First-principles data

Compound & Space group & System & Theory & Result \\
\hline
TaLi2SbO6 & R3 & Hf substitutional on Ta (Hf(Ta)), 1 in 4 & DFT (r2SCAN) & net spin magnetization integrated over the cell 0.999 μ_B; maximum local spin moment 0.095 μ_B \\
PbSnSe2 (lead tin selenide) & R-3m & (11-20) surface plane, 4.3 Å film & DFT (r2SCAN) & average distance from each atom to its closest neighbor 2.765 Å; separation of the film's two opposite outermost atomic planes 2.123 Å; closest atom–atom distance 2.737 Å \\
Ag-Cu-Al compound AgCuAl2 & R3m & (11-20) surface plane, 5.8 Å film & MACE-MPA-0 (machine-learned potential) & specific surface energy 0.93 J/m² \\
Li4GeSiS6 & Cm & (010) surface, 11.8 Å film & HSEsol & EA 3.28 eV \\